Simulation summary

We ran DFT-r2SCAN on rock-salt vanadium(IV) carbide and found that its ε2^inter(0.5 eV) is 7.8, its ε2^inter(0.75 eV) is 7.2, its ε2^inter(1 eV) is 6.5, its ε2^inter(1.25 eV) is 10, its ε2^inter(1.5 eV) is 15 and its ε2^inter(2 eV) is 21.

When Pt₂CuAu₈ (C2/m) is calculated with DFT-r2SCAN, the ε2^inter(0.5 eV) is 54, the ε2^inter(0.75 eV) is 24, the ε2^inter(1 eV) is 19, the ε2^inter(1.25 eV) is 17, the ε2^inter(1.5 eV) is 17 and the ε2^inter(2 eV) is 15.

When SrCu₂Zn₂ (I4/mmm) is calculated with DFT-r2SCAN, the ε2^inter(3 eV) is 5.7 and the ε2^inter(5 eV) is 2.8.

When MgNi₄P₂ (R3̄m) is calculated with DFT-r2SCAN, the ε2^inter(0.5 eV) is 81, the ε2^inter(0.75 eV) is 39, the ε2^inter(1 eV) is 19, the ε2^inter(1.25 eV) is 12, the ε2^inter(1.5 eV) is 9.2 and the ε2^inter(2 eV) is 17.

We ran r2SCAN+rVV10 on ZnInSb₂ (I4̄2d) and found that its ε2^inter(3 eV) is 6.5 and its ε2^inter(5 eV) is 8.9.

When Ba2MgPt4Ge3 (P-4m2) is calculated with DFT-r2SCAN, the ε2^inter(0.5 eV) is 68, the ε2^inter(0.75 eV) is 43, the ε2^inter(1 eV) is 23, the ε2^inter(1.25 eV) is 15, the ε2^inter(1.5 eV) is 16 and the ε2^inter(2 eV) is 9.0.

When Ti₃Cu₃O (Fd3̄m) is calculated with DFT-r2SCAN, the ε2^inter(0.5 eV) is 89, the ε2^inter(0.75 eV) is 60, the ε2^inter(1 eV) is 40, the ε2^inter(1.25 eV) is 31, the ε2^inter(1.5 eV) is 22 and the ε2^inter(2 eV) is 17.

When V₅WMo₆ (Immm) is calculated with DFT-r2SCAN, the ε2^inter(3 eV) is 22 and the ε2^inter(5 eV) is 17.

When ThSiSe (I4/mmm) is calculated with DFT-r2SCAN, the ε2^inter(0.5 eV) is 24, the ε2^inter(0.75 eV) is 3.7, the ε2^inter(1 eV) is 1.4, the ε2^inter(1.25 eV) is 3.9, the ε2^inter(1.5 eV) is 5.6 and the ε2^inter(2 eV) is 6.8.

When CaNi₄Sn₂ (I4/mcm) is calculated with DFT-r2SCAN, the ε2^inter(0.5 eV) is 69, the ε2^inter(0.75 eV) is 40, the ε2^inter(1 eV) is 30, the ε2^inter(1.25 eV) is 22, the ε2^inter(1.5 eV) is 16 and the ε2^inter(2 eV) is 9.0.

When Pd2SnGe (P21/m) is calculated with DFT-r2SCAN, the ε2^inter(3 eV) is 14 and the ε2^inter(5 eV) is 8.2.

We ran DFT-r2SCAN on BaCa₂MgZn₄ (R3̄m) and found that its ε2^inter(3 eV) is 6.1 and its ε2^inter(5 eV) is 3.0.

When Y2Rh2Ir3B4 (Fmmm) is calculated with DFT-r2SCAN, the ε2^inter(0.5 eV) is 19, the ε2^inter(0.75 eV) is 18, the ε2^inter(1 eV) is 24, the ε2^inter(1.25 eV) is 29, the ε2^inter(1.5 eV) is 24 and the ε2^inter(2 eV) is 24.

We ran DFT-r2SCAN on Ca3Ag4Si2 (C2/m) and found that its ε2^inter(3 eV) is 5.6 and its ε2^inter(5 eV) is 5.2.

When Ca₂Ag₃Zn (Cm) is calculated with DFT-r2SCAN, the ε2^inter(0.5 eV) is 65, the ε2^inter(0.75 eV) is 39, the ε2^inter(1 eV) is 27, the ε2^inter(1.25 eV) is 22, the ε2^inter(1.5 eV) is 18 and the ε2^inter(2 eV) is 13.

When Ca₃PdPt₈ (R3m) is calculated with DFT-r2SCAN, the ε2^inter(0.5 eV) is 81, the ε2^inter(0.75 eV) is 64, the ε2^inter(1 eV) is 51, the ε2^inter(1.25 eV) is 37, the ε2^inter(1.5 eV) is 32 and the ε2^inter(2 eV) is 21.

When Sr₃Zn₄Sn₄ (Immm) is calculated with DFT-r2SCAN, the ε2^inter(0.5 eV) is 15, the ε2^inter(0.75 eV) is 13, the ε2^inter(1 eV) is 13, the ε2^inter(1.25 eV) is 12, the ε2^inter(1.5 eV) is 15 and the ε2^inter(2 eV) is 25.

When Ba₃Pt₄In₂Ga₂ (P3̄m1) is calculated with DFT-r2SCAN, the ε2^inter(3 eV) is 8.4 and the ε2^inter(5 eV) is 4.4.

We ran r2SCAN+rVV10 on BaCuBi (P6₃/mmc) and found that its ε2^inter(0.5 eV) is 2.3, its ε2^inter(0.75 eV) is 3.4, its ε2^inter(1 eV) is 5.5, its ε2^inter(1.25 eV) is 7.7, its ε2^inter(1.5 eV) is 10 and its ε2^inter(2 eV) is 24.

When Cu₄Au₃Ga₂ (C2/m) is calculated with DFT-r2SCAN, the ε2^inter(3 eV) is 9.6 and the ε2^inter(5 eV) is 5.6.

We ran DFT-r2SCAN on Mn₃Co (Cmcm) and found that its ε2^inter(3 eV) is 20 and its ε2^inter(5 eV) is 7.4.

When Y₆PN₂S₃ (C2/m) is calculated with DFT-r2SCAN, the ε2^inter(3 eV) is 2.8 and the ε2^inter(5 eV) is 6.0.

We ran DFT-r2SCAN on Hf₃Ir₂CuAl₃ (P6̄2m) and found that its ε2^inter(3 eV) is 17 and its ε2^inter(5 eV) is 12.

We ran DFT-r2SCAN on UHfN₂ (R3̄m) and found that its ε2^inter(3 eV) is 7.6 and its ε2^inter(5 eV) is 5.7.

When La₄Pt₃Te (P6₃/mmc) is calculated with DFT-r2SCAN, the ε2^inter(0.5 eV) is 74, the ε2^inter(0.75 eV) is 49, the ε2^inter(1 eV) is 23, the ε2^inter(1.25 eV) is 23, the ε2^inter(1.5 eV) is 27 and the ε2^inter(2 eV) is 8.8.

We ran r2SCAN+rVV10 on La₅PdTe₄ (I4/mmm) and found that its ε2^inter(3 eV) is 5.1 and its ε2^inter(5 eV) is 8.7.

We ran DFT-r2SCAN on Re₂Co₂₁B₆ (Fm3̄m) and found that its ε2^inter(3 eV) is 18 and its ε2^inter(5 eV) is 8.4.

When CaAu₄Zn₉ (I4/mcm) is calculated with DFT-r2SCAN, the ε2^inter(0.5 eV) is 156, the ε2^inter(0.75 eV) is 83, the ε2^inter(1 eV) is 45, the ε2^inter(1.25 eV) is 28, the ε2^inter(1.5 eV) is 23 and the ε2^inter(2 eV) is 19.

When Ba2MgNbO6 (Fm-3m) is calculated with DFT-r2SCAN, the ε2^inter(3 eV) is 0.06 and the ε2^inter(5 eV) is 5.5.

When Sc6IrAg5 (Immm) is calculated with DFT-r2SCAN, the ε2^inter(3 eV) is 8.6 and the ε2^inter(5 eV) is 7.0.

We ran DFT-r2SCAN on Rb₄NaCd₃F₁₂ (Im3̄m) and found that its ε2^inter(0.5 eV) is 0.83, its ε2^inter(0.75 eV) is 0.23, its ε2^inter(1 eV) is 0.49, its ε2^inter(1.25 eV) is 0.96, its ε2^inter(1.5 eV) is 0.72 and its ε2^inter(2 eV) is 0.79.

When La₂Au₆Sn (P3̄m1) is calculated with DFT-r2SCAN, the ε2^inter(0.5 eV) is 105, the ε2^inter(0.75 eV) is 68, the ε2^inter(1 eV) is 43, the ε2^inter(1.25 eV) is 29, the ε2^inter(1.5 eV) is 22 and the ε2^inter(2 eV) is 18.